PBE predicts that alpha-quartz GeO2 [P3221] (+2% biaxial strain in the (10-10) plane) has a strain-induced change in total energy of 2.645 meV/atom and a direction-averaged in-plane stress σ$_{ip}$ (positive for tension) of 1.688 GPa.

rev-vdW-DF2 gives ZrBr4 [P2/c] (+3% biaxial strain in the (001) plane) a strain-induced change in total energy of 2.933 meV/atom and a direction-averaged in-plane stress σ$_{ip}$ (positive for tension) of 0.480 GPa.

rigid-ion Morse (force field) gives Ti$_{2}$SrBaO$_{6}$ [P4mm] (-0.8% uniaxial strain parallel to [110]) (remark: doubtful) a strain-induced change in total energy of 0.619 meV/atom and a uniaxial tensile stress (negative in compression) of -1.998 GPa.

PET-OMat-S (machine-learned potential) gives Ta$_{5}$Ti$_{3}$C$_{4}$ [P3m1] (under biaxial strain of -2% in the (0001) plane) a strain-induced change in total energy of 15.15 meV/atom and a direction-averaged in-plane stress σ$_{ip}$ (positive for tension) of -9.274 GPa.

PET-MAD-S 1.6 (machine-learned potential) predicts that W$_{3}$Ti [P2/m] (+1.5% uniaxial strain parallel to [001]) has a strain-induced change in total energy of 2.674 meV/atom and a uniaxial tensile stress (negative in compression) of 3.593 GPa.

PBE predicts that L12 Pt$_{3}$Ni [Pm-3m] (under biaxial strain of -2.4% in the (110) plane) (remark: doubtful) has a strain-induced change in total energy of 18.67 meV/atom and a direction-averaged in-plane stress σ$_{ip}$ (positive for tension) of -7.859 GPa.

EAM (force field) gives Co$_{6}$WTa [P4/mmm] (under biaxial strain of -0.8% in the (001) plane) a strain-induced change in total energy of 0.336 meV/atom and a direction-averaged in-plane stress σ$_{ip}$ (positive for tension) of -0.594 GPa.

PET-OMat-S+D3(BJ) (machine-learned potential) predicts that WSeS [P-3m1] (+2.4% axial strain along [1-100] at fixed cross-section) has a strain-induced change in total energy of 6.786 meV/atom and a uniaxial tensile stress (negative in compression) of 4.745 GPa.

rSCAN predicts that HgSiNP [P3m1] (-1.5% uniaxial strain parallel to [11-20]) has a strain-induced change in total energy of 1.650 meV/atom and a uniaxial tensile stress (negative in compression) of -2.042 GPa.

LDA predicts that Ge$_{2}$STe [Pm] (under biaxial strain of -1.6% in the (001) plane) has a strain-induced change in total energy of 4.818 meV/atom and a direction-averaged in-plane stress σ$_{ip}$ (positive for tension) of -2.090 GPa.

PET-MAD-S 1.6 (machine-learned potential) predicts that MgZnO2 [Cm] (+3% shear strain between [100] and [010]) has a strain-induced change in total energy of 1.591 meV/atom and a shearing stress (τ) of 1.395 GPa.

LDA gives SnGe$_{3}$Se$_{4}$ [Pm] (under biaxial strain of -1.5% in the (001) plane) a strain-induced change in total energy of 3.584 meV/atom and a direction-averaged in-plane stress σ$_{ip}$ (positive for tension) of -1.640 GPa.

PBE gives ScZn$_{2}$CuSe$_{4}$ [I-42m] ((001) biaxial strain, ε$_{∥}$ = -3%, ε$_{⊥}$ = 0) a strain-induced change in total energy of 19.42 meV/atom.

SevenNet-l3i5 (machine-learned potential) gives Bi$_{3}$AsO$_{7}$ [P-1] (under biaxial strain of -0.5% in the (001) plane) a strain-induced change in total energy of 0.319 meV/atom and a direction-averaged in-plane stress σ$_{ip}$ (positive for tension) of -0.703 GPa.

PBEsol gives Hg$_{2}$Zn$_{2}$Se$_{3}$Te [Pm] (-2.4% uniaxial strain parallel to [100]) a strain-induced change in total energy of 3.675 meV/atom and a uniaxial tensile stress (negative in compression) of -1.802 GPa.

PBE gives Co$_{9}$NbTaTi [Amm2] (-4.5% axial strain along [001] at fixed cross-section) a strain-induced change in total energy of 21.55 meV/atom and a uniaxial tensile stress (negative in compression) of -19.51 GPa.